Calculations on tetragonal intermetallic TaAu (space group P4/nmm) with r2SCAN yield an absorption of a small sphere in water (400 to 700 nm) of 14 μm²/μm³ and an absorption of a small sphere in water (700 to 1350 nm) of 5.9 μm²/μm³. Calculations on orthorhombic intermetallic SrMg4In (space group Pmma) with r2SCAN yield an absorption of a small sphere in water (400 to 700 nm) of 11 μm²/μm³ and an absorption of a small sphere in water (700 to 1350 nm) of 2.9 μm²/μm³. Calculations on tetragonal intermetallic Nb2RhCu (space group P4/mmm) with r2SCAN yield an absorption of a small sphere in water (400 to 700 nm) of 14 μm²/μm³ and an absorption of a small sphere in water (700 to 1350 nm) of 3.2 μm²/μm³. Calculations on cubic IrO2 (iridium oxide) (space group Pa-3) with r2SCAN yield an absorption of a small sphere in water (400 to 700 nm) of 16 μm²/μm³ and an absorption of a small sphere in water (700 to 1350 nm) of 13 μm²/μm³. Calculations on orthorhombic La3SnS2 (lanthanum tin sulfide) (space group Immm) with r2SCAN+rVV10 yield an absorption of a small sphere in water (400 to 700 nm) of 19 μm²/μm³ and an absorption of a small sphere in water (700 to 1350 nm) of 10 μm²/μm³. Calculations on rhombohedral Hf2AsSe2 (space group R-3m) with r2SCAN+rVV10 yield an absorption of a small sphere in water (400 to 700 nm) of 13 μm²/μm³ and an absorption of a small sphere in water (700 to 1350 nm) of 7.8 μm²/μm³. With r2SCAN, we obtain for rhombohedral HfZrN2 (hafnium zirconium nitride) (space group R-3m) an absorption of a small sphere in water (400 to 700 nm) of 67 μm²/μm³ and an absorption of a small sphere in water (700 to 1350 nm) of 0.82 μm²/μm³. With r2SCAN, we obtain for monoclinic Pd2AgSb2 (palladium silver antimonide) (space group C2/m) an absorption of a small sphere in water (400 to 700 nm) of 22 μm²/μm³ and an absorption of a small sphere in water (700 to 1350 nm) of 4.0 μm²/μm³. Calculations on orthorhombic intermetallic ScMgZn3 (space group Cmcm) with r2SCAN yield an absorption of a small sphere in water (400 to 700 nm) of 16 μm²/μm³ and an absorption of a small sphere in water (700 to 1350 nm) of 4.0 μm²/μm³. Calculations on orthorhombic intermetallic CoRuIr (space group Imm2) with r2SCAN yield an absorption of a small sphere in water (400 to 700 nm) of 6.9 μm²/μm³ and an absorption of a small sphere in water (700 to 1350 nm) of 2.3 μm²/μm³. Calculations on orthorhombic intermetallic ZrGa2 (space group Imma) with r2SCAN yield an absorption of a small sphere in water (400 to 700 nm) of 11 μm²/μm³ and an absorption of a small sphere in water (700 to 1350 nm) of 4.2 μm²/μm³. Calculations on rhombohedral intermetallic Ca3LaMg8 (space group R3m) with r2SCAN yield an absorption of a small sphere in water (400 to 700 nm) of 31 μm²/μm³ and an absorption of a small sphere in water (700 to 1350 nm) of 3.1 μm²/μm³. With r2SCAN, we obtain for Nb4Rh5Ga (space group Pmmm) an absorption of a small sphere in water (400 to 700 nm) of 11 μm²/μm³ and an absorption of a small sphere in water (700 to 1350 nm) of 4.4 μm²/μm³. With r2SCAN+rVV10, we obtain for monoclinic TaNi2Te2S (space group P21/m) an absorption of a small sphere in water (400 to 700 nm) of 11 μm²/μm³ and an absorption of a small sphere in water (700 to 1350 nm) of 4.5 μm²/μm³. Calculations on Zr12AlSn3 (space group P4/mmm) with r2SCAN yield an absorption of a small sphere in water (400 to 700 nm) of 15 μm²/μm³ and an absorption of a small sphere in water (700 to 1350 nm) of 4.6 μm²/μm³. With r2SCAN, we obtain for tetragonal intermetallic BaMgIn (space group P4/nmm) an absorption of a small sphere in water (400 to 700 nm) of 20 μm²/μm³ and an absorption of a small sphere in water (700 to 1350 nm) of 6.6 μm²/μm³. With r2SCAN, we obtain for tetragonal SrRuSi (strontium ruthenium silicide) (space group P4/nmm) an absorption of a small sphere in water (400 to 700 nm) of 21 μm²/μm³ and an absorption of a small sphere in water (700 to 1350 nm) of 13 μm²/μm³. With r2SCAN, we obtain for tetragonal intermetallic CaLa2Cu2 (space group P4/mbm) an absorption of a small sphere in water (400 to 700 nm) of 30 μm²/μm³ and an absorption of a small sphere in water (700 to 1350 nm) of 5.5 μm²/μm³. With r2SCAN, we obtain for rhombohedral intermetallic La2Ag5Zn12 (space group R-3m) an absorption of a small sphere in water (400 to 700 nm) of 20 μm²/μm³ and an absorption of a small sphere in water (700 to 1350 nm) of 3.8 μm²/μm³. With r2SCAN, we obtain for cubic intermetallic YMgCuAu (space group F-43m) an absorption of a small sphere in water (400 to 700 nm) of 32 μm²/μm³ and an absorption of a small sphere in water (700 to 1350 nm) of 3.7 μm²/μm³. Calculations on tetragonal BaPt4Ge4 (barium platinum germanide) (space group I4/m) with r2SCAN yield an absorption of a small sphere in water (400 to 700 nm) of 12 μm²/μm³ and an absorption of a small sphere in water (700 to 1350 nm) of 5.1 μm²/μm³. With r2SCAN, we obtain for Y2RhGa2 (space group C2/m) an absorption of a small sphere in water (400 to 700 nm) of 21 μm²/μm³ and an absorption of a small sphere in water (700 to 1350 nm) of 5.9 μm²/μm³. Calculations on monoclinic intermetallic Ag3In2Ga2 (space group C2/m) with r2SCAN yield an absorption of a small sphere in water (400 to 700 nm) of 9.6 μm²/μm³ and an absorption of a small sphere in water (700 to 1350 nm) of 3.0 μm²/μm³. Calculations on cubic intermetallic ScTiAl4 (space group F-43m) with r2SCAN yield an absorption of a small sphere in water (400 to 700 nm) of 12 μm²/μm³ and an absorption of a small sphere in water (700 to 1350 nm) of 3.3 μm²/μm³.